Calculated properties

We ran RPBE on Ni diffusion along the Σ5 (310)[001] symmetric tilt grain boundary in fcc Rh (remark: the same calculation in r2SCAN missed its lab check) and found that its migration energy of the Ni interstitial or interstitialcy along [001] is 0.92 eV.